First-principles data

Task: estimate the rev-vdW-DF2 result for the band of the bend of OH bonded to Si (the highest in wavenumber of 4 such; one mode per cell) at the reacting site after the step O-H* + Si(nPr)(OMe)3 → O-Si(nPr)(OMe)2* + MeOH on alpha-cristobalite SiO2 (101) surface carrying 4.9 × 10¹⁴ single silanols/cm² (slab model with a cell area of 1.6 nm²) (remark: not checked against measurements; the product may have lower forms).
Answer: infrared intensity (per cell, field normal to the surface) 3.3 km/mol